Task: estimate the r²SCAN result for triclinic intermetallic Ni₄Pt₅ (P1).
Answer: stiffness matrix element C24 8.1 GPa, stiffness matrix element C25 5.0 GPa, stiffness matrix element C26 1.1 GPa, stiffness matrix element C34 -5.7 GPa, stiffness matrix element C35 -23.9 GPa and stiffness matrix element C36 -23.1 GPa

Task: estimate the r²SCAN result for Sr2Mg15Zn2 (R-3m).
Answer: electronic density of states at the Fermi level N(EF) 0.45 per eV per atom